Calculated properties

Within r²SCAN+rVV10, amorphous Al-Hf-O-N (cation ratio Al:Hf = 62:38, N/(N+O) = 0.19) (remark: a learned potential made the glass; this method failed its lab check; its conductivities tend to be low) is found to have a thermal conductivity (Allen-Feldman, 300 K) of 0.904 W/(m K) and a thermal diffusivity D at room temperature of 0.369 mm²/s.

amorphous As19Ge9S72 was studied in r²SCAN+rVV10 (remark: a learned potential made the glass; this method failed its lab check; its conductivities tend to be low), where its thermal conductivity (Allen-Feldman, 300 K) equals 0.172 W/(m K) and its thermal diffusivity D at room temperature equals 0.125 mm²/s.

amorphous Hf57Al36Zr7 oxide was studied in r²SCAN+rVV10 (remark: a learned potential made the glass; this method failed its lab check; its conductivities tend to be low), where its thermal conductivity (Allen-Feldman, 300 K) equals 0.877 W/(m K) and its thermal diffusivity D at room temperature equals 0.349 mm²/s.

amorphous Ge–Sb–Se (19 at.% Ge, 17 at.% Sb and 64 at.% Se) was studied in r²SCAN+rVV10 (remark: a learned potential made the glass; this method failed its lab check; its conductivities tend to be low), where its thermal conductivity (Allen-Feldman, 300 K) equals 0.139 W/(m K) and its thermal diffusivity D at room temperature equals 0.109 mm²/s.

amorphous As–Te–S (8 at.% As, 60 at.% Te and 32 at.% S) was studied in r²SCAN+rVV10 (remark: a learned potential made the glass; this method failed its lab check; its conductivities tend to be low), where its thermal conductivity (Allen-Feldman, 300 K) equals 0.144 W/(m K) and its thermal diffusivity D at room temperature equals 0.118 mm²/s.

amorphous Hf-La-Zr-O-N (cation ratio Hf:La:Zr = 40:36:24, N/(N+O) = 0.25) was studied in r²SCAN+rVV10 (remark: a learned potential made the glass; this method failed its lab check; its conductivities tend to be low), where its thermal conductivity (Allen-Feldman, 300 K) equals 0.745 W/(m K) and its thermal diffusivity D at room temperature equals 0.333 mm²/s.

amorphous P5Se68S27 was studied in r²SCAN+rVV10 (remark: a learned potential made the glass; this method failed its lab check; its conductivities tend to be low), where its thermal conductivity (Allen-Feldman, 300 K) equals 0.120 W/(m K) and its thermal diffusivity D at room temperature equals 0.0950 mm²/s.

amorphous tin indium gallium oxide (Sn0.45In0.32Ga0.23O1.725) was studied in r²SCAN+rVV10 (remark: a learned potential made the glass; this method failed its lab check; its conductivities tend to be low), where its thermal conductivity (Allen-Feldman, 300 K) equals 0.806 W/(m K) and its thermal diffusivity D at room temperature equals 0.324 mm²/s.

amorphous Si0.543C0.298N0.16:H (6 at.% H, 2.191 g/cc) was studied in r²SCAN+rVV10 (remark: a learned potential made the glass; this method failed its lab check; its conductivities tend to be low), where its thermal conductivity (Allen-Feldman, 300 K) equals 0.788 W/(m K) and its thermal diffusivity D at room temperature equals 0.468 mm²/s.

Within r²SCAN+rVV10, amorphous Al39Zr39Ga17Ti5 oxide (remark: a learned potential made the glass; this method failed its lab check; its conductivities tend to be low) is found to have a thermal conductivity (Allen-Feldman, 300 K) of 1.06 W/(m K) and a thermal diffusivity D at room temperature of 0.424 mm²/s.

amorphous Al0.54Mg0.24Si0.17B0.05Ox was studied in r²SCAN+rVV10 (remark: a learned potential made the glass; this method failed its lab check; its conductivities tend to be low), where its thermal conductivity (Allen-Feldman, 300 K) equals 1.26 W/(m K) and its thermal diffusivity D at room temperature equals 0.539 mm²/s.

Within r²SCAN+rVV10, amorphous In0.58Ge0.23Mg0.19Ox (remark: a learned potential made the glass; this method failed its lab check; its conductivities tend to be low) is found to have a thermal conductivity (Allen-Feldman, 300 K) of 0.739 W/(m K) and a thermal diffusivity D at room temperature of 0.301 mm²/s.

amorphous Al77La23 oxide was studied in r²SCAN+rVV10 (remark: a learned potential made the glass; this method failed its lab check; its conductivities tend to be low), where its thermal conductivity (Allen-Feldman, 300 K) equals 1.01 W/(m K) and its thermal diffusivity D at room temperature equals 0.443 mm²/s.

Within r²SCAN+rVV10, amorphous Sb30Se70 (remark: a learned potential made the glass; this method failed its lab check; its conductivities tend to be low) is found to have a thermal conductivity (Allen-Feldman, 300 K) of 0.156 W/(m K) and a thermal diffusivity D at room temperature of 0.118 mm²/s.

amorphous Ge–Te–Se (14 at.% Ge, 50 at.% Te and 36 at.% Se) was studied in r²SCAN+rVV10 (remark: a learned potential made the glass; the alloy has partly unmixed; this method failed its lab check; its conductivities tend to be low), where its thermal conductivity (Allen-Feldman, 300 K) equals 0.129 W/(m K) and its thermal diffusivity D at room temperature equals 0.109 mm²/s.

Within r²SCAN+rVV10, amorphous silicon-nitrogen (95 at.% Si and 5 at.% N, 2.368 g/cc) (remark: a learned potential made the glass; this method failed its lab check; its conductivities tend to be low) is found to have a thermal conductivity (Allen-Feldman, 300 K) of 0.779 W/(m K) and a thermal diffusivity D at room temperature of 0.455 mm²/s.

amorphous Hf-doped ZrO2 (11 cation % Hf) was studied in r²SCAN+rVV10 (remark: a learned potential made the glass; this method failed its lab check; its conductivities tend to be low), where its thermal conductivity (Allen-Feldman, 300 K) equals 1.03 W/(m K) and its thermal diffusivity D at room temperature equals 0.407 mm²/s.

Within r²SCAN+rVV10, amorphous Ta0.74Te0.26Ox (remark: a learned potential made the glass; this method failed its lab check; its conductivities tend to be low) is found to have a thermal conductivity (Allen-Feldman, 300 K) of 0.596 W/(m K) and a thermal diffusivity D at room temperature of 0.281 mm²/s.

amorphous Ge–Si–Se (29 at.% Ge, 35 at.% Si and 36 at.% Se) was studied in r²SCAN+rVV10 (remark: a learned potential made the glass; this method failed its lab check; its conductivities tend to be low), where its thermal conductivity (Allen-Feldman, 300 K) equals 0.243 W/(m K) and its thermal diffusivity D at room temperature equals 0.163 mm²/s.

Within r²SCAN+rVV10, amorphous Si0.43Y0.26Al0.24B0.07Ox (remark: a learned potential made the glass; this method failed its lab check; its conductivities tend to be low) is found to have a thermal conductivity (Allen-Feldman, 300 K) of 0.811 W/(m K) and a thermal diffusivity D at room temperature of 0.391 mm²/s.

Within r²SCAN+rVV10, amorphous Si80B20 oxynitride with 72% N (remark: a learned potential made the glass; this method failed its lab check; its conductivities tend to be low) is found to have a thermal conductivity (Allen-Feldman, 300 K) of 1.23 W/(m K) and a thermal diffusivity D at room temperature of 0.621 mm²/s.

amorphous Ge–As–Te (33 at.% Ge, 17 at.% As and 50 at.% Te) was studied in r²SCAN+rVV10 (remark: a learned potential made the glass; this method failed its lab check; its conductivities tend to be low), where its thermal conductivity (Allen-Feldman, 300 K) equals 0.144 W/(m K) and its thermal diffusivity D at room temperature equals 0.114 mm²/s.

Within r²SCAN+rVV10, amorphous GeSiOx (Ge:Si = 58:42) (remark: a learned potential made the glass; this method failed its lab check; its conductivities tend to be low) is found to have a thermal conductivity (Allen-Feldman, 300 K) of 0.640 W/(m K) and a thermal diffusivity D at room temperature of 0.366 mm²/s.

Within r²SCAN+rVV10, amorphous Hf-Lu-Al-O-N (cation ratio Hf:Lu:Al = 83:12:5, N/(N+O) = 0.5) (remark: a learned potential made the glass; this method failed its lab check; its conductivities tend to be low) is found to have a thermal conductivity (Allen-Feldman, 300 K) of 0.780 W/(m K) and a thermal diffusivity D at room temperature of 0.325 mm²/s.

Within r²SCAN+rVV10, amorphous CaO-Al2O3-SiO2 (30 mol% CaO and 10 mol% Al2O3, balance SiO2) (remark: a learned potential made the glass; this method failed its lab check; its conductivities tend to be low) is found to have a thermal conductivity (Allen-Feldman, 300 K) of 0.871 W/(m K) and a thermal diffusivity D at room temperature of 0.436 mm²/s.

Within r²SCAN+rVV10, amorphous Ga66In34 oxide (remark: a learned potential made the glass; this method failed its lab check; its conductivities tend to be low) is found to have a thermal conductivity (Allen-Feldman, 300 K) of 0.829 W/(m K) and a thermal diffusivity D at room temperature of 0.326 mm²/s.

Within r²SCAN+rVV10, amorphous Si0.63Ca0.37Ox (remark: a learned potential made the glass; this method failed its lab check; its conductivities tend to be low) is found to have a thermal conductivity (Allen-Feldman, 300 K) of 0.824 W/(m K) and a thermal diffusivity D at room temperature of 0.417 mm²/s.

Within r²SCAN+rVV10, amorphous Ti47Si31Nb22 oxide (remark: a learned potential made the glass; this method failed its lab check; its conductivities tend to be low) is found to have a thermal conductivity (Allen-Feldman, 300 K) of 0.895 W/(m K) and a thermal diffusivity D at room temperature of 0.420 mm²/s.

Within r²SCAN+rVV10, amorphous Si93Ba7 oxynitride with 40% N (remark: a learned potential made the glass; this method failed its lab check; its conductivities tend to be low) is found to have a thermal conductivity (Allen-Feldman, 300 K) of 0.921 W/(m K) and a thermal diffusivity D at room temperature of 0.506 mm²/s.

Within r²SCAN+rVV10, amorphous Ge–S (33 at.% Ge and 67 at.% S) (remark: a learned potential made the glass; this method failed its lab check; its conductivities tend to be low) is found to have a thermal conductivity (Allen-Feldman, 300 K) of 0.222 W/(m K) and a thermal diffusivity D at room temperature of 0.170 mm²/s.

amorphous Si0.221B0.324N0.456:H (32 at.% H, 2.492 g/cc) was studied in r²SCAN+rVV10 (remark: a learned potential made the glass; this method failed its lab check; its conductivities tend to be low), where its thermal conductivity (Allen-Feldman, 300 K) equals 1.12 W/(m K) and its thermal diffusivity D at room temperature equals 0.509 mm²/s.

Within r²SCAN+rVV10, amorphous B69C31 at 2.101 g/cm³ (remark: a learned potential made the glass; this method failed its lab check; its conductivities tend to be low) is found to have a thermal conductivity (Allen-Feldman, 300 K) of 1.48 W/(m K) and a thermal diffusivity D at room temperature of 0.656 mm²/s.